Simulation summary

Within r2SCAN+rVV10//rev-vdW-DF2, the reaction Cu(C2H5)* → Cu(C2H4)* + H* on Al-terminated θ-CuAl2(001) (remark: this method puts whole depositions too far uphill) is found to have a surface reaction energy ΔE, each adsorbate in its own cell of 0.23 eV.
Within PBEsol on HSE06 geometries, interstitial H (charge -1; 0.9 Å into the amorphous Si3N4 from the interface at the metal face (0001) of Al0.25Ga0.75N; nearest its centre are H at 0.0 Å, Si at 1.5 Å and H at 2.1 Å) in a stack of Si3N4 on the polar faces of Al0.25Ga0.75N (remark: atoms' shifts narrowly missed their lab check; one small model of the interface; a bond of the stack has broken) is found to have an initial-state ΔBE(N 1s) due to the defect (single atom, 3rd highest ΔBE of 3 site types 2.7 Å from defect center) of -1.44 eV, an initial-state N 1s BE shift due to the defect for the atom with the 2nd highest of 3 distinct values 2.7 Å from its center of -0.46 eV, an initial-state contribution to the defect-induced N 1s binding-energy shift ΔE_B of an individual atom 2.7 Å from the defect center (algebraically largest of 3 distinct shifts at that distance) of -0.25 eV, a N 1s ΔBE due to the defect (initial state, single atom, r = 2.8 Å from the defect centre) of -0.37 eV, a N 1s ΔBE due to the defect (initial state, single atom, r = 3.0 Å from the defect centre) of -0.34 eV and a Si 2p ΔBE due to the defect (initial state, single atom, r = 3.1 Å from the defect centre) of -0.11 eV.
Within r2SCAN+rVV10, one CO molecule in phosphosilicate glass (P/Si molar ratio 0.125, simulated as Si32P4O74) (transition-state structure in a ring of 9 Si, 1 P and 10 O atoms at the bottleneck of a single cell, with a closest contact of 2.47 Å (C–O), centered 2.13 Å from the nearest atom in the unperturbed amorphous network) (remark: the glass is a bond-switching model) is found to have a net charge of the molecule from Bader analysis of -0.04 e, a length of the intramolecular bond (r_intra) of 1.141 Å, a largest single-atom displacement of the glass network of 0.50 Å and a glass strain energy of 0.33 eV.
An O atom (bonded to 2 In and 1 Ga; 2.77 Å from the defect) at an O vacancy (charge +2; the missing O was bonded to 2 In and 1 Ga; nearest metals In at 2.3 Å, In at 2.5 Å, Ga at 3.0 Å, In at 3.2 Å and Ga at 3.4 Å) in amorphous InGaZnO4 was studied in LAK on r2SCAN geometries (remark: such values missed their lab check; a learned potential made the glass), where its ¹⁷O quadrupolar coupling constant C_Q equals 4.76 MHz.
gaseous SnH3F (name: fluorotrihydridotin) was studied in ωB97M-V without VV10//ωB97X-D3(BJ) (remark: not checked against measurements), where its rotationally averaged electronic polarisability in the static limit equals 5.88 Å3.
Within r2SCAN meta-GGA, wurtzite GaN doped with 8.33% Gd on the cation sites (film orientation (0001), -2% biaxial strain, single quasi-random Ga44Gd4N48 supercell, mono-domain) (remark: not checked against measurements) is found to have a piezoelectric stress constant e33 of 0.64 C/m2, a piezoelectric stress constant e31 of -0.61 C/m2, a piezoelectric stress constant e15 of -0.41 C/m2 and an effective piezoelectric stress coefficient e31,f of a clamped film of -0.81 C/m2.
Within scalar-relativistic CCSD(T), the potassium–zinc neutral-atom pair in isolation (lowest-lying state found, measured from the free-atom dissociation limit) (remark: not checked against measurements) is found to have an energy relative to the separated atoms at R = 0.2 Å of 10645.7 eV, an energy relative to the separated atoms at R = 0.25 Å of 6533.0 eV, an energy relative to the separated atoms at R = 0.3 Å of 4202.4 eV, an energy relative to the separated atoms at R = 0.35 Å of 2843.5 eV, an energy relative to the separated atoms at R = 0.4 Å of 2016.8 eV and an energy relative to the separated atoms at R = 0.45 Å of 1481.4 eV.
the reaction Ru(C2H5)Cp(CO)2* + H* → Ru(C2H5)(CO)2* + CpH* on Ru(0001) was studied in rev-vdW-DF2 (remark: this method puts whole depositions too far uphill), where its surface reaction energy ΔE, each adsorbate in its own cell equals -0.58 eV.
Within scalar-relativistic Hartree-Fock, the selenium–silver neutral-atom pair in isolation (lowest-lying state found, measured from the free-atom dissociation limit) (remark: not checked against measurements) is found to have an energy relative to the separated atoms at R = 2.2 Å of -0.445 eV.
Ir on Al's site in α-Al2O3 (R-3c) (net spin 1 μB at charge +1 and 0 μB at charge 0) was studied in HISS (remark: such values missed their lab check), where its vertical emission energy for radiative capture of an electron by the defect in charge state +1 equals 5.50 eV, its vertical optical transition energy for electron ionization at q = 0 equals 7.61 eV, its E_em^vert (h⁺ capture, initial q = 0) equals 1.84 eV and its vertical optical transition energy for hole ionization at q = +1 equals 3.95 eV.
Within optB88-vdW//rev-vdW-DF2, the dissociation of adsorbed AlI into adsorbed Al and I on the Al-terminated Al3Ti(110) surface (remark: this method puts whole depositions too far uphill) is found to have a surface reaction energy ΔE, each adsorbate in its own cell of 0.15 eV.
Within r2SCAN+rVV10, single In atom on suspended graphene with a hexavacancy (one C6 ring missing) whose 6 rim atoms are each saturated with one F (at its adsorption site) is found to have a net Bader charge of In of 0.74 e, an atomic moment of indium by Hirshfeld analysis of 0.00 Bohr magnetons, a total magnetisation of 0 Bohr magnetons and a shortest In–C distance d_min of 2.67 Å.